Calculated properties

Within MS1, NbPd₁₂Sc₂Ta in #139 (remark: doubtful: it includes the strain energy of another functional's geometry) is found to have a ΔH_mix relative to ScNbPd₆ (P4/mmm) and ScTaPd₆ (P4/mmm) of -0.739 meV/atom.